First-principles data

crystal; symmetry; case; method; result
HfS2; -; sheet, two layers, parallel, S over Hf; LDA; adhesion energy between the two layers 0.148 J/m2
GeZrO4; Pc; -; SevenNet-l3i5 (machine-learned potential); formation energy -2.44 eV per atom